{"compound": "Li1 Na1 Nb1 P1 S6", "space_group": "R3", "method": "DFT-PBEsol", "remark": "doubtful: it includes the strain energy of another functional's geometry", "formation energy referenced to the R3 phases of Li2PNbS6 and Na2PNbS6 [meV/atom]": -5.455}